DFT results

r2SCAN meta-GGA predicts that tetragonal ZnBeO2 in I-42d has an electronic dielectric constant of 3.57, an ionic dielectric constant of 4.85, a refractive index of 1.89, a refractive index anisotropy (Δn) of 0.019, a reflectance in the transparent region below the gap of 0.095 and an electronic polarizability αe of 3.95 Å³ per formula unit.
r2SCAN+U predicts that BaTiF5 in C2/c has a phonon contribution to the Helmholtz free energy (T = 50 K) of 43 meV per atom, a phonon contribution to the Helmholtz free energy (T = 100 K) of 40 meV per atom, a phonon contribution to the Helmholtz free energy (T = 200 K) of 23 meV per atom, a phonon contribution to the Helmholtz free energy (T = 298 K) of -4 meV per atom, a phonon contribution to the Helmholtz free energy (T = 600 K) of -125 meV per atom and a phonon contribution to the Helmholtz free energy (T = 1000 K) of -344 meV per atom.
r2SCAN meta-GGA predicts that CuMg2V2O8 in P21/c (at 300 K) has a phonon thermal conductivity of 6.2 W/m·K, a lattice thermal conductivity κl in the absence of isotopic disorder of 6.2 W/m·K, a lattice thermal conductivity at a grain size of 100 nm of 4.3 W/m·K, a lattice thermal diffusivity αL of 2.2 mm²/s, an isochoric volumetric heat capacity of 2.75 MJ/(m³ K) and an anharmonic linewidth/frequency (heat-capacity-weighted, %) of 1.6.
HSE06+SOC gives Ba2ScTaS6 in P21/c a S_undoped(900 K) with DOS scattering of -750 μV/K.
r2SCAN+rVV10 and r2SCAN predicts that monoclinic InSe in C2/m has a mean longitudinal optical phonon energy of 24 meV.
r2SCAN+SOC gives negative charge carriers (e⁻) in tetragonal Ba4Hf3S10 in I4/mmm (remark: The undoped crystal's own electrons and holes change the coefficient by 10 μV/K or more up to 10¹⁸ per cm³ at 900 K, and the second set's often at heavier doping and lower temperature too. Those values hang on the gap, and on giving electrons and holes the same relaxation time. r2SCAN usually makes a gap too narrow. HSE06 gives these bands a gap of 1.43 eV) a maximum power factor per unit relaxation time (PF/τ) at 300 K of 6.2 ×10¹⁰ W/(m K² s), a maximum power factor per unit relaxation time (PF/τ) at 600 K of 13 ×10¹⁰ W/(m K² s) and a maximum power factor per unit relaxation time (PF/τ) at 900 K of 21 ×10¹⁰ W/(m K² s).
r2SCAN meta-GGA predicts that tetragonal GaAsO4 in I4_1md (T = 600 K) has a 50% thermal conductivity accumulation frequency of 105 cm^-1 and a 90% thermal conductivity accumulation frequency of 284 cm^-1.
HSE06+SOC gives p-type conduction in hexagonal Ca5P3F in P6_3/mcm a Seebeck coefficient S at T = 300 K and doping concentration 1e+18 cm⁻³ of 309 μV/K, a Seebeck coefficient S at T = 300 K and doping concentration 1e+19 cm⁻³ of 134 μV/K and a Seebeck coefficient S at T = 300 K and doping concentration 1e+20 cm⁻³ of 37 μV/K.
r2SCAN meta-GGA gives ε-Bi2O3 (T = 300 K) a percentage ratio of third-order to harmonic forces under classical thermal sampling of 15, a percentage contribution of four-phonon processes to the scattering of heat-carrying phonons of 12 and a percentage of lattice thermal conductivity from wave-like tunnelling of 20.
r2SCAN+SOC predicts that holes in CoAsS in P213 (remark: The undoped crystal's own electrons and holes change the coefficient by 10 μV/K or more up to 10¹⁸ per cm³ at 900 K, and the second set's often at heavier doping and lower temperature too. Those values hang on the gap, and on giving electrons and holes the same relaxation time. r2SCAN usually makes a gap too narrow. HSE06 gives these bands a gap of 1.72 eV) has a maximum power factor per unit relaxation time (PF/τ) at 300 K of 30 ×10¹⁰ W/(m K² s), a maximum power factor per unit relaxation time (PF/τ) at 600 K of 61 ×10¹⁰ W/(m K² s) and a maximum power factor per unit relaxation time (PF/τ) at 900 K of 77 ×10¹⁰ W/(m K² s).
r2SCAN meta-GGA predicts that orthorhombic LaMg2VN4 in Pmn2_1 (T = 600 K) has a 50% thermal conductivity accumulation frequency of 59 cm^-1 and a 90% thermal conductivity accumulation frequency of 264 cm^-1.
HSE06+SOC gives p-type conduction in chalcopyrite CdSnAs2 in I-42d a maximum power factor per unit relaxation time (PF/τ) at 300 K of 7.2 ×10¹⁰ W/(m K² s), a maximum power factor per unit relaxation time (PF/τ) at 600 K of 26 ×10¹⁰ W/(m K² s) and a maximum power factor per unit relaxation time (PF/τ) at 900 K of 51 ×10¹⁰ W/(m K² s).
r2SCAN meta-GGA predicts that Zr2O(PO4)2 in Cmce (at 300 K) has a median phonon mean free path for heat conduction of 30 nm, a κ-weighted median phonon speed of 3.4 km/s and a κ-weighted median phonon relaxation time of 5.9 ps.
r2SCAN meta-GGA predicts that Ca2SnO2Se2 in C2/m has a highest longitudinal-optic (LO) polar mode frequency of 632 cm^-1.
HSE06+SOC predicts that p-type conduction in cubic Na2HgPb in F-43m has a Seebeck coefficient S at T = 600 K and doping concentration 1e+18 cm⁻³ of -47 μV/K, a Seebeck coefficient S at T = 600 K and doping concentration 1e+19 cm⁻³ of -47 μV/K, a Seebeck coefficient S at T = 600 K and doping concentration 1e+20 cm⁻³ of -42 μV/K and a Seebeck coefficient S at T = 600 K and doping concentration 1e+21 cm⁻³ of 24 μV/K.
r2SCAN meta-GGA gives tetragonal CuMg2GaSe4 in I-42m a slope of the CB edge energy vs. temperature at T = 300 K in a fixed cell of -0.23 meV/K, a ZPR_c at fixed lattice constants of -33 meV and a CB edge energy shift ΔEc at 300 K excluding lattice expansion of -84 meV.